Q: What does r2SCAN-L give for HgCaGe (P63/mmc)?
A: The calculated band gap Eg is 0.00 eV.